Task: estimate the r²SCAN result for Nb4Co3RuAl2 (space group C2).
Answer: average nearest-neighbor distance around Co (CN = 10) 2.589 Å and average nearest-neighbor distance around Ru (CN = 10) 2.666 Å